DFT-r2SCAN predicts that RbGaCr2O8 (C2/m) (temperature: 300) has a κ_L,max/κ_L,min at 300 K (r2SCAN, BTE) of 2.96, a relative coherence contribution to the lattice thermal conductivity at 300 K (r2SCAN) of 25 % and a proportion of heat-carrying phonon scattering due to four-phonon interactions in an r2SCAN BTE calculation at 300 K of 29 %.